Relaxed structures from a DFT study of interstitial Ga at the 90° Shockley partial in Si (Fd-3m)

They can include metastable forms and reference structures, such as a clean host or a free molecule. Learned potentials proposed many of the starting structures, and made any amorphous part.

The defect in the dipole's cell (GaSi576, net moment 1 μB), relaxed in r2SCAN:
577
Lattice="18.8433 -18.9121 -0.0004 21.0148 18.9121 -0.0003 0 0 15.3992" pbc="T T T"
Si 16.466 -12.984 0.043
Si 23.086 -12.992 0.044
Si 18.68 -12.199 0.038
Si 25.258 -12.159 0.037
Si 11.942 -9.83 0.031
Si 14.179 -9.035 -0.002
Si 9.705 -5.785 0.046
Si 30.777 3.455 0.029
Si 30.739 5.853 0.031
Si 32.974 6.69 0.044
Si 26.257 9.057 0.001
Si 28.494 9.862 0.031
Si 15.17 12.172 0.032
Si 21.754 12.211 0.037
Si 17.345 13 0.037
Si 23.97 12.998 0.047
Si 21.013 -16.152 0.099
Si 16.579 -15.343 0.082
Si 7.474 -6.652 0.051
Si 9.694 -3.369 0.067
Si 31.79 -2.896 0.111
Si 5.068 -2.748 0.107
Si 35.39 2.762 0.084
Si 8.649 2.898 0.128
Si 4.345 3.568 0.1
Si 17.25 15.351 0.086
Si 23.872 15.358 0.09
Si 19.426 16.162 0.093
Si 37.971 -0.39 0.171
Si 2.486 0.403 0.188
Si 35.723 0.406 0.215
Si 4.742 -0.392 0.258
Si 31.338 -0.614 0.45
Si 9.09 0.62 0.532
Si 11.358 0.63 1.424
Si 28.947 -0.743 1.471
Si 15.737 -0.394 1.692
Si 24.634 0.401 1.715
Si 26.39 -3.615 1.817
Si 13.146 -3.471 1.824
Si 19.893 -3.54 1.829
Si 28.621 -3.016 1.81
Si 15.446 -2.74 1.819
Si 22.126 -2.737 1.822
Si 22.382 -0.385 1.763
Si 17.997 0.397 1.756
Si 18.282 2.745 1.816
Si 24.961 2.744 1.828
Si 11.776 2.911 1.784
Si 27.26 3.491 1.831
Si 13.991 3.597 1.802
Si 20.518 3.551 1.83
Si 14.054 5.935 1.842
Si 21.943 -9.85 1.919
Si 15.305 -9.823 1.928
Si 28.522 -9.796 1.866
Si 17.534 -9.047 1.917
Si 24.137 -9.048 1.909
Si 30.739 -6.787 1.863
Si 17.56 -6.686 1.876
Si 24.148 -6.709 1.87
Si 13.085 -5.85 1.879
Si 19.791 -5.898 1.868
Si 26.351 -5.947 1.85
Ga 29.833 1.493 1.905
Si 20.63 5.91 1.868
Si 27.342 5.87 1.885
Si 16.259 6.706 1.865
Si 22.864 6.7 1.878
Si 9.688 6.799 1.861
Si 16.282 9.05 1.905
Si 22.899 9.063 1.918
Si 11.906 9.809 1.866
Si 25.131 9.847 1.93
Si 18.478 9.855 1.916
Si 17.705 -16.143 2.02
Si 19.9 -15.35 2.017
Si 13.116 -12.981 1.978
Si 19.789 -12.995 1.97
Si 15.341 -12.191 1.965
Si 21.985 -12.202 1.963
Si 10.817 -9.019 1.958
Si 10.827 -6.615 1.96
Si 32.917 -5.977 1.963
Si 6.318 -5.885 1.981
Si 32.862 -3.645 2.03
Si 6.245 -3.513 2.019
Si 34.996 -2.764 2.019
Si 8.466 -2.648 2.029
Si 32.056 2.74 2.027
Si 5.442 2.769 2.036
Si 34.284 3.569 2.016
Si 7.57 3.661 2.041
Si 7.51 5.993 1.968
Si 29.603 6.641 1.956
Si 29.611 9.043 1.958
Si 18.442 12.209 1.958
Si 25.107 12.218 1.967
Si 20.64 13.003 1.968
Si 20.537 15.359 2.012
Si 22.734 16.152 2.022
Si 1.418 -0.4 2.106
Si 39.026 0.41 2.098
Si 34.659 -0.413 2.152
Si 5.808 0.422 2.208
Si 32.385 0.328 2.318
Si 8.087 -0.31 2.391
Si 12.372 -0.303 3.419
Si 27.864 0.228 3.488
Si 14.664 0.407 3.592
Si 25.387 -2.771 3.74
Si 12.023 -2.644 3.741
Si 19.067 -0.399 3.691
Si 25.61 -0.427 3.654
Si 21.317 0.409 3.698
Si 14.996 2.75 3.719
Si 17.218 3.541 3.745
Si 10.775 3.759 3.734
Si 18.638 -9.842 3.848
Si 25.225 -9.827 3.839
Si 20.851 -9.053 3.839
Si 27.422 -9.052 3.794
Si 14.175 -9.04 3.849
Si 14.199 -6.661 3.808
Si 20.873 -6.697 3.8
Si 27.42 -6.732 3.779
Si 29.645 -6.068 3.784
Si 16.452 -5.899 3.796
Si 23.085 -5.901 3.792
Si 29.657 -3.767 3.767
Si 16.547 -3.537 3.751
Si 23.172 -3.55 3.755
Si 18.807 -2.75 3.752
Si 28.363 2.634 3.764
Si 21.602 2.759 3.753
Si 23.864 3.549 3.758
Si 17.324 5.897 3.785
Si 23.97 5.911 3.799
Si 10.781 6.064 3.773
Si 13 6.74 3.772
Si 19.539 6.7 3.797
Si 26.225 6.678 3.813
Si 13.004 9.06 3.792
Si 19.571 9.059 3.836
Si 15.199 9.838 3.835
Si 21.786 9.851 3.847
Si 16.578 -15.345 3.943
Si 16.464 -12.986 3.898
Si 23.086 -12.993 3.895
Si 18.677 -12.201 3.89
Si 25.258 -12.16 3.887
Si 11.937 -9.837 3.881
Si 7.475 -6.652 3.901
Si 9.705 -5.785 3.897
Si 9.695 -3.369 3.918
Si 31.769 -2.854 3.95
Si 30.753 3.425 3.942
Si 30.731 5.831 3.899
Si 32.965 6.679 3.9
Si 26.256 9.059 3.852
Si 28.495 9.862 3.883
Si 15.168 12.172 3.882
Si 21.754 12.211 3.887
Si 17.342 13.003 3.888
Si 23.97 12.998 3.897
Si 17.245 15.356 3.941
Si 23.872 15.358 3.94
Si 19.422 16.162 3.945
Si 21.013 -16.152 3.951
Si 5.068 -2.748 3.957
Si 37.95 -0.392 4.026
Si 2.487 0.403 4.039
Si 35.388 2.76 3.966
Si 8.649 2.898 3.978
Si 4.345 3.568 3.951
Si 4.742 -0.392 4.109
Si 35.69 0.4 4.078
Si 31.296 -0.564 4.305
Si 9.091 0.62 4.382
Si 29.032 -0.614 5.292
Si 11.359 0.63 5.274
Si 15.736 -0.395 5.543
Si 22.362 -0.389 5.633
Si 17.995 0.397 5.61
Si 24.604 0.404 5.599
Si 11.777 2.911 5.633
Si 28.521 -9.798 5.717
Si 30.74 -6.795 5.717
Si 17.555 -6.692 5.727
Si 24.16 -6.697 5.721
Si 13.084 -5.852 5.729
Si 19.786 -5.903 5.721
Si 26.366 -5.929 5.701
Si 26.424 -3.591 5.667
Si 13.146 -3.472 5.674
Si 19.887 -3.544 5.683
Si 28.639 -2.9 5.65
Si 15.445 -2.74 5.67
Si 22.119 -2.741 5.678
Si 18.281 2.745 5.667
Si 24.948 2.745 5.683
Si 27.249 3.479 5.71
Si 13.991 3.597 5.652
Si 20.517 3.551 5.681
Si 14.054 5.935 5.692
Si 20.63 5.91 5.718
Si 27.338 5.863 5.732
Si 16.26 6.705 5.715
Si 22.863 6.701 5.729
Si 9.688 6.798 5.711
Si 11.907 9.803 5.718
Si 13.099 -13.012 5.83
Si 19.792 -12.993 5.821
Si 15.325 -12.206 5.816
Si 21.988 -12.198 5.814
Si 15.296 -9.836 5.779
Si 21.947 -9.845 5.769
Si 17.527 -9.054 5.768
Si 10.815 -9.022 5.808
Si 24.143 -9.039 5.76
Si 10.827 -6.618 5.81
Si 32.911 -5.966 5.805
Si 6.318 -5.885 5.831
Si 7.51 5.992 5.818
Si 29.596 6.636 5.814
Si 16.282 9.049 5.754
Si 29.609 9.04 5.81
Si 22.898 9.064 5.767
Si 25.13 9.848 5.781
Si 18.478 9.855 5.765
Si 18.441 12.21 5.807
Si 25.107 12.219 5.817
Si 20.639 13.004 5.817
Si 17.709 -16.141 5.875
Si 19.903 -15.348 5.869
Si 32.848 -3.629 5.867
Si 6.246 -3.513 5.869
Si 34.985 -2.755 5.872
Si 8.466 -2.648 5.878
Si 39.021 0.41 5.947
Si 31.976 2.661 5.883
Si 5.443 2.769 5.886
Si 34.194 3.53 5.867
Si 7.57 3.661 5.89
Si 20.536 15.359 5.863
Si 22.733 16.152 5.871
Si 1.415 -0.4 5.955
Si 34.611 -0.408 6.022
Si 5.81 0.422 6.057
Si 8.089 -0.31 6.241
Si 32.321 0.313 6.191
Si 12.37 -0.303 7.269
Si 28.024 0.308 7.287
Si 14.662 0.406 7.442
Si 19.059 -0.399 7.548
Si 25.73 -0.398 7.468
Si 27.424 -9.05 7.644
Si 20.881 -6.691 7.649
Si 27.424 -6.731 7.628
Si 29.643 -6.053 7.627
Si 16.449 -5.902 7.647
Si 23.095 -5.888 7.641
Si 29.649 -3.748 7.594
Si 16.545 -3.539 7.603
Si 23.194 -3.533 7.603
Si 18.804 -2.751 7.604
Si 25.416 -2.742 7.583
Si 12.022 -2.645 7.59
Si 21.306 0.41 7.561
Si 28.397 2.646 7.605
Si 14.995 2.749 7.569
Si 21.597 2.76 7.607
Si 17.217 3.541 7.595
Si 23.858 3.549 7.614
Si 10.775 3.759 7.584
Si 17.324 5.897 7.635
Si 10.782 6.064 7.624
Si 13.001 6.739 7.623
Si 19.539 6.701 7.647
Si 13.004 9.059 7.644
Si 16.462 -12.988 7.746
Si 23.088 -12.992 7.744
Si 18.676 -12.201 7.739
Si 25.259 -12.158 7.737
Si 11.931 -9.847 7.732
Si 18.64 -9.841 7.698
Si 25.227 -9.825 7.689
Si 14.169 -9.047 7.699
Si 20.854 -9.049 7.689
Si 14.195 -6.666 7.659
Si 9.705 -5.786 7.747
Si 30.721 5.796 7.745
Si 23.968 5.911 7.65
Si 26.225 6.674 7.663
Si 32.952 6.666 7.749
Si 19.571 9.059 7.685
Si 26.255 9.056 7.701
Si 15.198 9.842 7.681
Si 21.786 9.851 7.697
Si 28.494 9.86 7.734
Si 15.166 12.178 7.725
Si 21.754 12.211 7.736
Si 17.341 13.005 7.737
Si 23.97 12.998 7.746
Si 21.017 -16.151 7.801
Si 16.564 -15.347 7.788
Si 7.474 -6.653 7.751
Si 9.695 -3.371 7.767
Si 31.774 -2.878 7.814
Si 5.068 -2.747 7.806
Si 35.368 2.759 7.802
Si 8.65 2.898 7.827
Si 30.729 3.38 7.765
Si 4.347 3.569 7.801
Si 17.242 15.357 7.788
Si 23.873 15.358 7.789
Si 19.419 16.163 7.793
Si 37.947 -0.391 7.874
Si 2.489 0.404 7.884
Si 35.686 0.401 7.927
Si 4.744 -0.391 7.956
Si 31.322 -0.599 8.201
Si 9.091 0.62 8.232
Si 29.06 -0.614 9.141
Si 11.358 0.63 9.124
Si 15.732 -0.395 9.395
Si 24.667 0.402 9.419
Si 26.369 -5.923 9.548
Si 26.432 -3.585 9.513
Si 13.144 -3.473 9.524
Si 19.896 -3.541 9.531
Si 28.647 -2.897 9.493
Si 15.443 -2.741 9.521
Si 22.132 -2.735 9.525
Si 22.403 -0.385 9.468
Si 17.989 0.397 9.463
Si 18.278 2.746 9.518
Si 24.969 2.747 9.528
Si 11.777 2.911 9.483
Si 27.272 3.479 9.533
Si 13.991 3.596 9.502
Si 20.513 3.552 9.533
Si 14.055 5.934 9.542
Si 15.296 -9.837 9.628
Si 21.949 -9.843 9.618
Si 28.522 -9.796 9.567
Si 17.528 -9.053 9.617
Si 24.145 -9.036 9.609
Si 30.738 -6.785 9.562
Si 17.558 -6.69 9.576
Si 24.164 -6.693 9.57
Si 13.082 -5.853 9.579
Si 19.79 -5.9 9.569
Si 20.629 5.911 9.569
Si 27.34 5.86 9.583
Si 16.259 6.707 9.563
Si 22.863 6.701 9.58
Si 9.689 6.8 9.561
Si 16.281 9.052 9.601
Si 22.898 9.064 9.618
Si 11.905 9.811 9.566
Si 25.13 9.847 9.63
Si 18.478 9.856 9.614
Si 17.705 -16.141 9.718
Si 19.901 -15.347 9.715
Si 13.097 -13.015 9.678
Si 19.792 -12.992 9.669
Si 15.323 -12.207 9.664
Si 21.989 -12.197 9.662
Si 10.814 -9.024 9.658
Si 10.826 -6.619 9.659
Si 32.917 -5.976 9.659
Si 6.317 -5.883 9.68
Si 32.859 -3.645 9.725
Si 6.245 -3.512 9.718
Si 34.99 -2.756 9.724
Si 8.466 -2.648 9.728
Si 31.965 2.658 9.722
Si 5.444 2.769 9.736
Si 34.186 3.526 9.712
Si 7.571 3.662 9.74
Si 7.511 5.993 9.668
Si 29.598 6.629 9.658
Si 29.61 9.035 9.658
Si 18.441 12.21 9.655
Si 25.107 12.218 9.666
Si 20.64 13.003 9.666
Si 20.536 15.359 9.71
Si 22.734 16.152 9.72
Si 1.42 -0.399 9.799
Si 39.029 0.411 9.788
Si 34.629 -0.408 9.88
Si 5.81 0.422 9.906
Si 8.088 -0.31 10.09
Si 32.346 0.319 10.061
Si 12.368 -0.303 11.12
Si 28.054 0.304 11.152
Si 25.754 -0.396 11.316
Si 14.659 0.407 11.293
Si 29.653 -3.74 11.443
Si 25.425 -2.739 11.431
Si 12.021 -2.645 11.44
Si 19.073 -0.399 11.39
Si 21.328 0.408 11.396
Si 28.402 2.648 11.446
Si 14.994 2.75 11.42
Si 17.215 3.543 11.445
Si 10.775 3.759 11.434
Si 18.642 -9.839 11.546
Si 25.228 -9.823 11.538
Si 14.171 -9.046 11.548
Si 20.856 -9.046 11.538
Si 27.424 -9.047 11.494
Si 14.197 -6.665 11.508
Si 20.885 -6.688 11.498
Si 27.426 -6.726 11.477
Si 29.645 -6.047 11.476
Si 16.451 -5.901 11.495
Si 23.099 -5.885 11.49
Si 16.547 -3.538 11.451
Si 23.202 -3.529 11.452
Si 18.808 -2.75 11.451
Si 21.603 2.76 11.452
Si 23.866 3.547 11.456
Si 17.323 5.9 11.484
Si 23.971 5.91 11.499
Si 10.782 6.063 11.473
Si 13 6.74 11.471
Si 19.538 6.702 11.497
Si 26.227 6.676 11.511
Si 13.004 9.059 11.49
Si 19.571 9.06 11.535
Si 15.2 9.836 11.532
Si 21.786 9.852 11.547
Si 21.016 -16.151 11.647
Si 16.568 -15.345 11.634
Si 16.465 -12.986 11.593
Si 23.088 -12.991 11.593
Si 18.678 -12.199 11.587
Si 25.259 -12.156 11.586
Si 11.932 -9.846 11.581
Si 7.473 -6.651 11.599
Si 9.704 -5.785 11.596
Si 9.694 -3.37 11.617
Si 35.374 2.761 11.644
Si 30.734 3.38 11.612
Si 4.347 3.569 11.649
Si 30.724 5.797 11.592
Si 32.954 6.667 11.597
Si 26.256 9.057 11.55
Si 28.493 9.864 11.578
Si 15.171 12.17 11.577
Si 21.754 12.212 11.586
Si 17.344 13.002 11.587
Si 23.97 12.998 11.596
Si 17.248 15.354 11.638
Si 23.873 15.358 11.638
Si 19.424 16.162 11.642
Si 31.783 -2.881 11.665
Si 5.068 -2.747 11.656
Si 37.967 -0.39 11.718
Si 2.489 0.404 11.733
Si 8.649 2.898 11.678
Si 4.744 -0.392 11.805
Si 35.719 0.407 11.769
Si 31.353 -0.6 12.059
Si 9.089 0.62 12.082
Si 29.092 -0.608 13.016
Si 11.356 0.63 12.975
Si 15.736 -0.394 13.24
Si 28.652 -2.89 13.346
Si 22.404 -0.388 13.314
Si 17.996 0.398 13.305
Si 24.667 0.399 13.261
Si 11.776 2.911 13.334
Si 28.522 -9.797 13.415
Si 30.74 -6.791 13.407
Si 17.559 -6.689 13.425
Si 24.165 -6.691 13.419
Si 13.085 -5.85 13.428
Si 19.79 -5.9 13.418
Si 26.371 -5.92 13.398
Si 26.436 -3.581 13.364
Si 13.146 -3.471 13.373
Si 19.896 -3.541 13.379
Si 15.445 -2.739 13.369
Si 22.131 -2.737 13.372
Si 18.282 2.746 13.366
Si 24.966 2.743 13.375
Si 27.263 3.484 13.362
Si 13.989 3.598 13.353
Si 20.518 3.552 13.38
Si 14.054 5.936 13.392
Si 20.63 5.911 13.417
Si 27.343 5.866 13.432
Si 16.259 6.706 13.415
Si 22.864 6.7 13.428
Si 9.688 6.799 13.41
Si 11.906 9.806 13.413
Si 13.103 -13.01 13.524
Si 19.793 -12.991 13.518
Si 15.328 -12.204 13.512
Si 21.99 -12.196 13.512
Si 15.298 -9.834 13.477
Si 21.95 -9.842 13.467
Si 17.529 -9.052 13.466
Si 10.817 -9.019 13.506
Si 24.146 -9.035 13.458
Si 10.827 -6.616 13.508
Si 32.919 -5.983 13.508
Si 6.318 -5.885 13.53
Si 7.51 5.992 13.517
Si 29.597 6.646 13.496
Si 29.609 9.046 13.503
Si 16.282 9.05 13.454
Si 22.898 9.064 13.467
Si 25.13 9.847 13.479
Si 18.478 9.854 13.464
Si 18.443 12.208 13.506
Si 25.106 12.218 13.516
Si 20.641 13.003 13.516
Si 17.711 -16.14 13.563
Si 19.905 -15.346 13.563
Si 32.866 -3.653 13.571
Si 6.245 -3.513 13.569
Si 34.996 -2.758 13.571
Si 8.465 -2.648 13.578
Si 39.035 0.412 13.64
Si 31.988 2.651 13.56
Si 5.442 2.769 13.585
Si 34.2 3.53 13.557
Si 7.57 3.661 13.59
Si 20.539 15.359 13.56
Si 22.736 16.152 13.57
Si 1.423 -0.399 13.651
Si 34.662 -0.406 13.71
Si 5.807 0.422 13.757
Si 8.086 -0.31 13.941
Si 32.394 0.317 13.905
Si 12.371 -0.303 14.969
Si 28.022 0.295 14.997
Si 14.663 0.407 15.141
Si 19.069 -0.397 15.235
Si 25.725 -0.397 15.176
Si 21.321 0.409 15.239
Si 27.423 -9.05 15.343
Si 20.881 -6.69 15.347
Si 27.422 -6.73 15.326
Si 29.645 -6.062 15.322
Si 16.454 -5.896 15.345
Si 23.094 -5.89 15.339
Si 29.661 -3.759 15.283
Si 16.549 -3.535 15.3
Si 23.194 -3.533 15.301
Si 18.808 -2.749 15.299
Si 25.414 -2.743 15.28
Si 12.023 -2.644 15.29
Si 14.996 2.75 15.269
Si 28.413 2.678 15.293
Si 21.603 2.759 15.301
Si 17.218 3.541 15.294
Si 23.867 3.546 15.305
Si 10.774 3.759 15.284
Si 17.324 5.898 15.335
Si 23.971 5.909 15.349
Si 10.781 6.064 15.323
Si 13 6.741 15.322
Si 19.539 6.701 15.346
Si 13.003 9.061 15.342
Si 18.641 -9.839 15.396
Si 25.226 -9.826 15.387
Si 20.855 -9.048 15.387
Si 14.201 -6.658 15.357
Si 26.227 6.675 15.361
Si 19.571 9.059 15.385
Si 15.2 9.838 15.384
Si 21.787 9.851 15.397
